Calculated properties

| Formula | Space group | Case | Method | Remark | Result |
|---|---|---|---|---|---|
| zinc-blende aluminum arsenide | F4̄3m | Al-site vacancy (V_{Al}), charge -3, atom: Al with 4 As at 2.40 to 2.49 Å, 3.9 Å from the defect | PBEsol ΔSCF on r2SCAN geometries | such values missed their lab check, which had only other elements | binding-energy shift of the Al 2p photoemission peak from its position in the defect-free material -1.00 eV |
| amorphous Al2O3 on amorphous SiO2 | - | Al atom (bonded to 1 H at 1.62 Å and 4 O at 1.74 to 1.94 Å; bonded to the added H; 1.2 Å into the amorphous Al2O3 from the interface) at interstitial H (charge -1; 0.5 Å into the amorphous Al2O3 from the interface) in a stack | HSE06 ΔSCF | atoms' shifts narrowly missed their lab check; one small model of the interface; includes a wider rearrangement of the stack; the frozen core made Al's shifts 12% off in test molecules | Al 2p core-electron binding energy shift (ΔCEBE), zeroed at the interior average of the amorphous Al₂O₃ film without the defect -0.74 eV |
| β-silicon nitride | - | pair made of a N-site vacancy and Al at the Si position (V_{N}–Al_{Si}), charge +2, on the N site with 3 Si at 1.73 Å, atom: Al with 3 N at 1.76 Å, part of the defect | r2SCAN ΔSCF | such values missed their lab check, which had only other elements | Al 2p core-level shift with respect to Al_Si in the -1 charge state 2.35 eV; initial-state contribution to the Al 2p core-level shift relative to substitutional Al on the Si site in charge state -1 2.33 eV; final-state screening term in ΔE_B(Al 2p) relative to Al_Si(q = -1) 0.02 eV |
| wurtzite AlN | P63mc | P on Al's site, charge +2, atom: Al with 4 N at 1.86 to 2.01 Å, 3.1 Å from the defect | r2SCAN ΔSCF | such values missed their lab check, which had only other elements | binding-energy shift of the Al 2p photoemission peak from its position in the defect-free material 1.23 eV; initial-state Al 2p binding-energy shift with respect to the pristine crystal 1.23 eV; final-state relaxation contribution to the Al 2p BE shift from the perfect-lattice value 0.00 eV |
| amorphous Al2O3 on amorphous InGaZnO4 | - | Al atom (bonded to 3 O at 1.74 to 1.80 Å and 1 N at 1.78 Å; bonded to the added N; 0.5 Å into the amorphous Al2O3 from the interface) at an O vacancy with added N (charge -1; 0.1 Å into the amorphous InGaZnO4 from the interface) in a stack | r2SCAN ΔSCF on HSE06 geometries | atoms' shifts narrowly missed their lab check; one small model of the interface; includes a wider rearrangement of the stack; the frozen core made Al's shifts 12% off in test molecules | Al 2p core-electron binding energy shift (ΔCEBE), zeroed at the interior average of the amorphous Al₂O₃ film without the defect -0.93 eV |
| rhombohedral LAO | - | O-site vacancy (V_{O}), charge 0, atom: Al with 5 O at 1.88 to 1.90 Å, 1.9 Å from the defect | PBEsol ΔSCF on r2SCAN geometries | such values missed their lab check, which had only other elements | binding-energy shift of the Al 2p photoemission peak from its position in the defect-free material -0.37 eV |
| orthorhombic Hf₀.₅Zr₀.₅O₂(100) film on an amorphous Al₂O₃ substrate | - | Al atom (bonded to 1 H at 1.69 Å and 4 O at 1.84 to 1.92 Å; bonded to the added H; 3.6 Å into the amorphous Al2O3 from the interface) at interstitial H (charge -1; 2.3 Å into the amorphous Al2O3 from the interface) in a stack | HSE06 ΔSCF | atoms' shifts narrowly missed their lab check; one small model of the interface; the alloy is an ordered stand-in; includes a wider rearrangement of the stack; atoms move off their sites; the frozen core made Al's shifts 12% off in test molecules | E_B(Al 2p, with defect) − E_B(Al 2p, same atom without defect) -0.48 eV |
| Al₂O₃ film on the GaN(0001) substrate | - | Al atom (bonded to 4 O at 1.73 to 1.81 Å; 1.8 Å from the defect's centre; 1.5 Å into the amorphous Al2O3 from the interface at the Ga face (0001) of GaN) at an O vacancy (charge +2; 2.7 Å into the amorphous Al2O3 from the interface at the Ga face (0001) of GaN) in a stack | r2SCAN ΔSCF on HSE06 geometries | atoms' shifts narrowly missed their lab check; one small model of the interface; the glass has partly ordered; includes a wider rearrangement of the stack; atoms move off their sites; the frozen core made Al's shifts 12% off in test molecules | E_B(Al 2p, with defect) − E_B(Al 2p, same atom without defect) 0.25 eV |
| non-crystalline Al₂O₃ on top of a single MoS₂ monolayer | - | Al atom (bonded to 4 O at 1.72 to 1.79 Å; 5.6 Å into the amorphous Al2O3 from the interface) in a stack | r2SCAN ΔSCF on HSE06+D3(BJ) geometries | atoms' shifts narrowly missed their lab check; one small model of the interface; the frozen core made Al's shifts 12% off in test molecules | Al 2p XPS peak shift towards higher binding energy from the average position inside the amorphous Al₂O₃ -0.09 eV |
| Al₂O₃ film on the Al₀.₂₅Ga₀.₇₅N(0001) substrate | - | Al atom (bonded to 4 O at 1.74 to 1.86 Å; 2.3 Å from the defect's centre; 4.1 Å into the amorphous Al2O3 from the interface at the N face (000-1) of Al0.25Ga0.75N) at an O vacancy (charge 0; 3.2 Å into the amorphous Al2O3 from the interface at the N face (000-1) of Al0.25Ga0.75N) in a stack | PBEsol ΔSCF on HSE06 geometries | atoms' shifts narrowly missed their lab check; one small model of the interface; the glass has partly ordered; the frozen core made Al's shifts 12% off in test molecules | E_B(Al 2p, with defect) − E_B(Al 2p, same atom without defect) -0.43 eV; Al 2p core-level shift in the initial-state approximation, with respect to the same atom in the absence of the defect 0.03 eV; final-state component of the Al 2p CLS vs. the same atom in the defect-free cell -0.46 eV |
| amorphous HfO₂/amorphous Al₂O₃ heterostructure | - | Al atom (bonded to 3 O at 1.81 to 1.84 Å and 1 Hf at 2.90 Å; 1.6 Å from the defect's centre; 1.2 Å into the amorphous Al2O3 from the interface) at an O vacancy (charge 0; 0.5 Å into the amorphous Al2O3 from the interface) in a stack | HSE06 ΔSCF | atoms' shifts narrowly missed their lab check; one small model of the interface; the frozen core made Al's shifts 12% off in test molecules | E_B(Al 2p, with defect) − E_B(Al 2p, same atom without defect) -1.24 eV |
| InGaZnO4 | P2/m | Al on Ga's site next to F on O's site, Ga and Zn ordered in rows, charge +1, on the O site with 1 Ga at 1.94 Å and 3 In at 2.21 to 2.23 Å, atom: Al with 4 O at 1.77 to 1.91 Å and 1 F at 2.04 Å, part of the defect | PBEsol ΔSCF on r2SCAN geometries | such values missed their lab check, which had only other elements | Al 2p core-level shift with respect to Al_Ga in the 0 charge state 0.50 eV |
| Al₂O₃/Ga-terminated GaAs(001) | - | Al atom (bonded to 4 O at 1.75 to 1.81 Å; 1.0 Å into the amorphous Al2O3 from the interface) in a stack | HSE06 ΔSCF | atoms' shifts narrowly missed their lab check; one small model of the interface; the frozen core made Al's shifts 12% off in test molecules | Al 2p XPS peak shift towards higher binding energy from the average position inside the amorphous Al₂O₃ -0.48 eV |
| α-aluminum oxide | R3̄c | S at the O position (S_{O}), charge 0, atom: Al with 5 O at 1.80 to 2.07 Å and 1 S at 2.10 Å, 2.1 Å from the defect | HSE06 ΔSCF on r2SCAN geometries | such values missed their lab check, which had only other elements | binding-energy shift of the Al 2p photoemission peak from its position in the defect-free material -0.50 eV |
| anatase titania | - | pair made of F at the O position and Al at the Ti position (F_{O}–Al_{Ti}), charge 0, atom: Al with 5 O at 1.85 to 1.90 Å and 1 F at 1.91 Å, part of the defect | HSE06 ΔSCF on r2SCAN geometries | such values missed their lab check, which had only other elements | Al 2p core-level shift with respect to Al_Ti in the -1 charge state 0.26 eV |
| amorphous Al₂O₃/amorphous In₃GaZn₂O₈ heterostructure | - | Al atom (bonded to 6 O at 1.82 to 2.16 Å; 4.1 Å into the amorphous Al2O3 from the interface) in a stack | HSE06 ΔSCF | atoms' shifts narrowly missed their lab check; one small model of the interface; the frozen core made Al's shifts 12% off in test molecules | Al 2p XPS peak shift towards higher binding energy from the average position inside the amorphous Al₂O₃ 0.00 eV |
| coherent epitaxial film of Al₀.₂₅Ga₀.₇₅N on the (0001) surface of GaN | - | Al atom (bonded to 3 N at 1.88 to 1.89 Å; 1.9 Å from the defect's centre; 1.0 Å into the Al0.25Ga0.75N from the interface at the N face (000-1) of GaN) at an N vacancy (charge 0; spin moment 1 μB; 0.9 Å into the GaN from the interface at the N face (000-1) of GaN) in a stack | r2SCAN ΔSCF on HSE06 geometries | atoms' shifts narrowly missed their lab check; one small model of the interface; the alloy is an ordered stand-in; the mean of any spin-split line; includes a move of the unpaired electrons, which photoemission may not show; the frozen core made Al's shifts 12% off in test molecules | E_B(Al 2p) − ⟨E_B⟩(Al 2p inside defect-free Al₀.₂₅Ga₀.₇₅N) -0.01 eV |
| pseudomorphic AlAs on GaAs(001) | - | Al atom (bonded to 4 As at 2.46 Å; 6.4 Å into the AlAs from the interface) in a stack | r2SCAN ΔSCF on HSE06 geometries | atoms' shifts narrowly missed their lab check; one small model of the interface; the frozen core made Al's shifts 12% off in test molecules | ΔE_B(Al 2p) referenced to the average line position inside the AlAs 0.00 eV |
| Mo(110)/a-Al₂O₃/Mo(110) MIM structure with 6.2 added oxygen atoms per nm² | - | Al atom (bonded to 5 O at 1.77 to 1.97 Å; 5.0 Å into the amorphous Al2O3 from the electrode's outer plane) in a stack | LAK ΔSCF on r2SCAN geometries | atoms' shifts narrowly missed their lab check; one small model of the interface; the stack has a lower, rebuilt form; the shift's zero is unsure by a few tenths of an eV; the frozen core made Al's shifts 12% off in test molecules | ΔBE(Al 2p) vs. the mean in amorphous Al₂O₃ at 3–5.5 Å from the metal 0.42 eV |
| amorphous Al2O3 between TaN(001) electrodes with 4.8 more O per nm² | - | Al atom (bonded to 4 O at 1.85 to 1.99 Å; 1.6 Å from the defect's centre; 3.1 Å into the amorphous Al2O3 from the electrode's outer plane) at an O vacancy (2.0 Å into the amorphous Al2O3 from the electrode's outer plane) in a stack | r2SCAN ΔSCF | atoms' shifts narrowly missed their lab check; one small model of the interface; the stack has a lower, rebuilt form; a lower structure may be missing; the shift's zero is unsure by a few tenths of an eV; the frozen core made Al's shifts 12% off in test molecules | Al 2p binding energy shift with respect to the average in defect-free amorphous Al₂O₃ at 3–5.5 Å from the metal -1.44 eV |
| HfZrO4 | Pc | Al on Hf's site next to a vacancy of O, polar orthorhombic phase, Hf and Zr in alternate (001) planes, charge +1, on the O site with 2 Hf at 2.04 to 2.13 Å and 1 Zr at 2.17 Å, atom: Al with 5 O at 1.83 to 1.93 Å, part of the defect | HSE06 ΔSCF on r2SCAN geometries | such values missed their lab check, which had only other elements | Al 2p core-level shift with respect to Al_Hf in the -1 charge state 0.17 eV |
| coherent epitaxial film of Al₀.₅Ga₀.₅N on the (0001) surface of GaN | - | Al atom (bonded to 4 N at 1.89 to 1.91 Å; 6.0 Å into the Al0.5Ga0.5N from the interface at the N face (000-1) of GaN) in a stack | r2SCAN ΔSCF on HSE06 geometries | atoms' shifts narrowly missed their lab check; one small model of the interface; the alloy is an ordered stand-in; the frozen core made Al's shifts 12% off in test molecules | ΔE_B(Al 2p) referenced to the average line position inside the Al₀.₅Ga₀.₅N -0.01 eV |
| monoclinic zirconium dioxide | P2₁/c | pair made of N at the O position and Al at the Zr position (N_{O}–Al_{Zr}), charge +2, on the O site with 3 Zr at 2.05 to 2.16 Å, atom: Al with 4 O at 1.82 to 1.91 Å and 1 N at 1.90 Å, part of the defect | r2SCAN ΔSCF | such values missed their lab check, which had only other elements | Al 2p core-level shift with respect to Al_Zr in the -1 charge state -0.02 eV; initial-state contribution to the Al 2p core-level shift relative to substitutional Al on the Zr site in charge state -1 0.00 eV; final-state screening term in ΔE_B(Al 2p) relative to Al_Zr(q = -1) -0.02 eV |
| low quartz (silicon dioxide) | - | pair made of S at the O position and Al at the Si position (S_{O}–Al_{Si}), charge -1, atom: Al with 3 O at 1.71 to 1.73 Å and 1 S at 2.21 Å, part of the defect | PBEsol ΔSCF on r2SCAN geometries | such values missed their lab check, which had only other elements | Al 2p core-level shift with respect to Al_Si in the -1 charge state 0.08 eV |
| Pt/a-Al₂O₃/Pt junction with (111)-oriented electrodes | - | Al atom (bonded to 3 O at 1.74 to 1.83 Å and 1 Pt at 2.46 Å; 2.3 Å into the amorphous Al2O3 from the electrode's outer plane) in a stack | LAK ΔSCF on r2SCAN geometries | atoms' shifts narrowly missed their lab check; one small model of the interface; the shift's zero is unsure by a few tenths of an eV; the frozen core made Al's shifts 12% off in test molecules | ΔBE(Al 2p) vs. the mean in amorphous Al₂O₃ at 3–5.5 Å from the metal -0.61 eV |
| silicon-I | - | pair made of an interstitial Cu atom and substitutional Al (Cuᵢ–Al_{Si}), charge 0, atom: Al with 1 Cu at 2.37 Å and 4 Si at 2.37 to 2.48 Å, part of the defect | HSE06 ΔSCF on r2SCAN geometries | such values missed their lab check, which had only other elements; one k-point can split like atoms by about 0.3 eV | Al 2p core-level shift with respect to Al_Si in the -1 charge state 0.64 eV |
| In₂O₃(001) (bixbyite, Ia-3) with an amorphous Al₂O₃ overlayer | - | Al atom (bonded to 4 O at 1.75 to 1.81 Å; 2.1 Å from the defect's centre; 2.0 Å into the amorphous Al2O3 from the interface) at an O vacancy (charge +2; 1.2 Å into the amorphous Al2O3 from the interface) in a stack | PBEsol ΔSCF on HSE06 geometries | atoms' shifts narrowly missed their lab check; one small model of the interface; the frozen core made Al's shifts 12% off in test molecules; not converged with the cell's size | Al 2p core-electron binding energy shift (ΔCEBE), zeroed at the interior average of the amorphous Al₂O₃ film without the defect 0.81 eV; initial-state (IS) core-level shift ΔE_IS of Al 2p, with the mean binding energy inside the defect-free amorphous Al₂O₃ taken as zero 0.84 eV |
| Al₂O₃/As-terminated In₀.₅Ga₀.₅As(001) | - | Al atom (bonded to 3 O at 1.78 to 1.91 Å and 1 As at 2.34 Å; 0.6 Å into the amorphous Al2O3 from the interface) in a stack | PBEsol ΔSCF on HSE06 geometries | atoms' shifts narrowly missed their lab check; one small model of the interface; the alloy is an ordered stand-in; the frozen core made Al's shifts 12% off in test molecules | Al 2p XPS peak shift towards higher binding energy from the average position inside the amorphous Al₂O₃ -0.89 eV; ΔE_B(Al 2p, initial state) relative to the amorphous Al₂O₃ interior mean 0.03 eV; core-hole screening contribution to the Al 2p shift with respect to the average line in the interior of the amorphous Al₂O₃ -0.92 eV |
| non-crystalline Al₂O₃ on top of a single WSe₂ monolayer | - | Al atom (bonded to 5 O at 1.69 to 2.02 Å; 2.4 Å into the amorphous Al2O3 from the interface) in a stack | r2SCAN ΔSCF on HSE06+D3(BJ) geometries | atoms' shifts narrowly missed their lab check; one small model of the interface; the frozen core made Al's shifts 12% off in test molecules | Al 2p XPS peak shift towards higher binding energy from the average position inside the amorphous Al₂O₃ -0.66 eV |
| sinoite (disilicon dinitride oxide) | - | pair made of an interstitial H atom and Al at the Si position (Hᵢ–Al_{Si}), charge 0, atom: Al with 1 O at 1.70 Å and 3 N at 1.80 to 1.96 Å, part of the defect | HSE06 ΔSCF on r2SCAN geometries | such values missed their lab check, which had only other elements | Al 2p core-level shift with respect to Al_Si in the -1 charge state 1.26 eV |
| Al₀.₂₅Ga₀.₇₅N capped with SiO₂ on its polar surfaces | - | Al atom (bonded to 4 N at 1.89 to 1.92 Å; 5.9 Å into the Al0.25Ga0.75N from the interface at the metal face (0001) of Al0.25Ga0.75N) in a stack | r2SCAN ΔSCF on HSE06 geometries | atoms' shifts narrowly missed their lab check; one small model of the interface; the frozen core made Al's shifts 12% off in test molecules | ΔE_B(Al 2p) referenced to the average line position inside the Al₀.₂₅Ga₀.₇₅N 0.02 eV |
| Si3N4 on the polar faces of Al0.25Ga0.75N | - | Al atom (bonded to 3 N at 1.92 to 1.93 Å; 0.0 Å from the defect's centre; 0.7 Å into the Al0.25Ga0.75N from the interface at the metal face (0001) of Al0.25Ga0.75N) at an Al dangling bond (backed by three N) (charge 0; spin moment 1 μB; 0.7 Å into the Al0.25Ga0.75N from the interface at the metal face (0001) of Al0.25Ga0.75N) in a stack | r2SCAN ΔSCF on HSE06 geometries | atoms' shifts narrowly missed their lab check; one small model of the interface; the mean of any spin-split line; the frozen core made Al's shifts 12% off in test molecules | E_B(Al 2p) − ⟨E_B⟩(Al 2p inside defect-free Al₀.₂₅Ga₀.₇₅N) -0.19 eV |